First-principles data

compound  symmetry  system  theory  remark  result  measured
Hf₂Ta₃Nb₃C₈  P1  neutral Hf-on-Nb antisite defect (Hf_Nb) (site 1 of 3), 32-atom cell, from the pure elements  r2SCAN  -  formation energy E_f -0.92 eV  -
perovskite KMgF₃  Pm3̄m  neutral vacant K site (Va_K), 40-atom cell  r2SCAN  -  average outward relaxation of the first-neighbor shell around the defect 0.068 Å; largest displacement of a host atom 0.068 Å  -
In₂GaAlAs₄  Cm  -  r2SCAN  -  calculated band gap Eg 0.73 eV  -
Cd₂HgS₃  Cmc2₁  -  rev-vdW-DF2  -  calculated band gap Eg 0.44 eV  -
ordered CsI₀.₇₅Br₀.₂₅  Im3̄m  neutral O at an interstitial site (Oᵢ), 32-atom cell  HSE06  -  calculated widest gap in the density of states around EF 4.073 eV; calculated ε(lowest unoccupied) − ε(highest occupied) 4.073 eV  -
In2Al2PAs3  Cm  (010) surface, 8.2 Å film  PBEsol  -  ionization potential (IP) 5.23 eV  -
B2 MgAu  Pm3̄m  (110) face, 11.5 Å film  PBE  -  calculated band gap Eg 0.00 eV  -
GaS  -  2D sheet  revPBE+D3(BJ)  -  EA 3.75 eV  -
CoCu₃Sn₄  P3̄m1  -  SevenNet-l3i5 (machine-learned potential)  -  lowest zone-center optical phonon frequency (negative if imaginary) 58.65 cm^-1  -
Ge₂SiC  R3m  -  LDA  -  volume per atom 16.1 Å³ per atom  -
Sn₃SSeTe  P3m1  neutral vacant Sn site (Va_Sn) (next to 3 S and 3 Se), 24-atom cell, from the pure elements  r2SCAN  -  formation energy E_f 0.44 eV  -
SnGe₅  Imm2  As-for-Ge substitution (As_Ge) (next to 2 Ge and 2 Sn), under +1.6% of biaxial strain in the (100) plane ({110} on the underlying cubic axes), 20% As  PBEsol  -  N(E) within ~0.4 eV of EF 0.392 states/eV per atom  -
Zr₃N₂O₃  Cmc2₁  C-for-N substitution (C_N) (4-fold site), 12.5% C  HSE06@PBE  -  calculated widest gap in the density of states around EF 2.244 eV; total spin magnetic moment of the cell 1 μB; highest spin moment of any atom 0.185 μB  -
Mg₂Zn₂S₃Se  P3m1  Cl-for-Se substitution (Cl_Se), under +1.6% of biaxial strain in the (0001) plane (on the ordered crystal's own axes), 1 in 4  AM05  doubtful: it includes the strain energy of another functional's geometry  substitutional energy 1.26 eV  -
ordered Sn₀.₇₅Ge₀.₂₅O₂  Pmm2  neutral vacant O site (Va_O) (site 8 of 8), 24-atom cell  HSE06@PBE  -  calculated widest gap in the density of states around EF 2.169 eV; calculated ε(lowest unoccupied) − ε(highest occupied) 2.169 eV  -
Ga2TeSe  P63mc  neutral Te vacancy, 32-atom cell  rev-vdW-DF2  -  calculated ε(lowest unoccupied) − ε(highest occupied) 0.050 eV  -
In  P6₃/mmc  (0001) face, 19.4 Å film  PBE  -  E_surf 0.32 J m-2  In (I4/mmm): mean surface energy 0.6 J/m²
vacancy-ordered double perovskite Rb₂SnCl₆  -  (111) face, 17.5 Å film  PBE  doubtful: it includes the strain energy of another functional's geometry  E_surf 0.04 J m-2  -
C40 NbSi2  P6222  (0001) surface, 8.8 Å film  PBEsol  -  electron work function 4.05 eV  NbSi2 (P6222): work function 4.34 eV
K₃Na₃B₂S₆  P1̄  Se-for-S substitution (Se_S) (site 2 of 3), 1 in 12  PBEsol  -  length of lattice vector a 6.865 Å; unit cell dimension b 7.114 Å; cell length c 8.714 Å; mean nearest-neighbor distance dNN of the dopant site 1.997 Å; volume change per atom 2.167 %  -
Mg₅Zn₂O₇  C2/m  neutral H at an interstitial site (Hᵢ), 42-atom cell, from the pure elements  revTPSS  doubtful: it includes the strain energy of another functional's geometry  formation energy E_f 3.06 eV  -
alpha-SnO  P4/nmm  sheet, 3 layers  LDA  -  EA 4.07 eV  SnO (P4/nmm): electron affinity 3.8 eV (printed film about 4 nm thick, UPS)
ordered Ga₀.₅Al₀.₅Sb  Cm  -  PBEsol  -  ΔHf -0.11 eV atom⁻¹  -
HfSnO₄  P2₁/c  (001) face, 10.8 Å film  PBE0@PBE  -  calculated minimum vertical band gap 4.668 eV  -